1. aqueous conversion of [Ga(C2H8N2)3]³⁺ (octahedral, singlet, ligand bound by 6 amine N) to [Ga(C2H8N2)2(C2H9N2)(OH)]³⁺ (octahedral, singlet, ligand bound by 5 amine N, protonated at amine N), balanced by liquid water; ligand, in any protonation state: ethylenediamine: ωB97M-V/SMD//B3LYP-D4 with no outer waters (remark: not checked against measurements) standard ΔG at 25 °C 23.8 kJ mol⁻¹
2. amorphous SiO2 terminated by -OSi(CH₃)₃ at 2.1 nm⁻² and -OH at 2.1 nm⁻², etch step (*O)3Si(OH) + HF(g) + NH3(g) → (*O)3SiF + H2O(g) + NH3(g) (HF replacing OH, with NH3 as the proton's relay), at the Si that starts bonded to O at 1.60, O at 1.61, O at 1.62 and O at 1.65 Å, whose 1.62 Å bond breaks, 1.45 nm² cell: rev-vdW-DF2//r2SCAN+rVV10 (remark: not checked against measurements; a proton is already shared or passed in the adsorbed state; one patch of a glass that a learned potential made; one site of one small amorphous model) E(slab with both reactants co-adsorbed) − E(slab) − ΣE(isolated molecules) -1.44 eV
3. underdense amorphous InGaZnO4 of density 5.24 g/cm³, Ga atom (bonded to 4 O; 3.41 Å from the defect) at an O vacancy with one H 2.6 Å away (charge -1; as H on metal; the missing O was bonded to 2 In and 2 Zn; the metals nearest to the vacant site are In at 1.6 Å, In at 2.0 Å, Zn at 2.2 Å, Zn at 2.3 Å and Ga at 3.4 Å): LAK on r2SCAN geometries (remark: such values missed their lab check; a learned potential made the glass; metals trap two of the electrons, and in HSE06 such forms are almost never as stable as charge +1) quadrupole interaction constant C_Q of the ⁷¹Ga nucleus 23.8 MHz
4. initially bare Si0.5Ge0.5(100)-p(2×2) with buckled dimers after adsorption of 3.3 O per nm², removal of one surface atom as GeO(g), 1.23 nm² cell: r2SCAN+rVV10 (remark: not checked against measurements; a rebuilt layer, which a real surface needn't reach; an upper bound; one random arrangement of the alloy) minimum removal energy over the sites sampled, any ligands coming from the surface 4.93 eV
5. polar orthorhombic (Pca21) ZrO2 with Al on 3.12% of the cation sites and Cl on 1.56% of the anion sites, stress-free, one quasi-random Zr31AlO63Cl cell: r2SCAN+rVV10 CN_eff(Cl) 2.6, average bond length of Cl 2.396 Å
6. t-phase Hf0.25Zr0.75O2 (P42/nmc) with 12.5% Gd (cation-site basis) and 3.12% compensating O vacancies (O-site basis), stress-free, one quasi-random Zr21Hf7Gd4O62 cell: r2SCAN+rVV10 average bond length of O 2.168 Å
7. 4H-SiC in P63mc, Ge_Si-Mg_Si associate, on the hexagonal site of Si and the quasi-cubic site of Si, net spin 1 μB at charge -1 and 0 μB at charge -2: DD-r2SCAN (remark: the pair isn't bound at some charges) trap level E_t − E_v (2−/−) 1.37 eV, trap depth E_c − E_t (2−/−) 2.13 eV
8. a Si dangling bond (backed by three Si) with added OH near the interface of HfSiO4 on Si(001), 0.6 Å into the Si from interface 2, the lower (001) face of Si against HfSiO4: r2SCAN (remark: one site in one model; the site was built around H, so may be tight; a lower structure may be missing; its depth differs with its charge; not checked against measurements) free-radical OH binding energy (positive for binding), total charge 0 unchanged 4.80 eV, E_b (positive = bound) vs. free OH radical, E_F = E_VBM of Si 4.80 eV, OH-radical binding energy, positive if bound, Fermi level at the gap center of Si 4.80 eV, binding energy (positive if bound) relative to a free OH radical, Fermi level at the CBM of Si 4.64 eV
9. Si3H8 adsorbed on Si-terminated PtSi(011) (axes b < a < c) precovered with 3.8 CH3 per nm², 1.58 nm² cell: rev-vdW-DF2 (remark: this method missed its lab check on clean surfaces) adsorption energy, with more negative values meaning stronger binding -0.53 eV, ΔE_ads relative to the clean surface (positive = weaker adsorption) -0.05 eV
10. hydroxylated monoclinic HfO2(-111), with 2.3 terminal OH and 2.3 bridging OH per nm², reaction O-H* + Si3H8 → O-SiH2(SiH3)* + SiH4 (first ligand exchange), 1.31 nm² cell: r2SCAN+rVV10 ZPE correction to the activation energy relative to the adsorbed state -0.05 eV, change in zero-point energy from the separated reactants to the transition state 0.02 eV, ZPE correction to E_ads (before reaction) 0.06 eV, zero-point energy correction to the reaction energy (separated reactants to separated products) -0.03 eV
11. clean GaP(110), neutral C atom on P's site, 1.25 nm² cell: RPBE//r2SCAN+rVV10 (remark: r2SCAN+rVV10 missed its lab check) segregation energy from the 6th layer to the outermost layer, negative when segregation is favoured 0.12 eV, 6th-to-2nd-layer segregation energy, negative when segregation is favoured -0.11 eV, segregation energy from the 6th to the 3rd atomic layer, negative if favorable 0.12 eV, E_seg(6→4), negative = favourable -0.03 eV
12. decomposition of *(CH3)2NNH2 to *N(CH3)2 and *NH2 on CH2CHCH2-modified Ir(111) (CH2CHCH2 coverage 2.9 nm⁻²), 1.03 nm² cell: RPBE//rev-vdW-DF2 (remark: the layer rearranges into a higher form than its reference, and a lower one may exist; the reactant is unbound in this method, so this means little) barrier height from the adsorbed reactant to the transition state 0.40 eV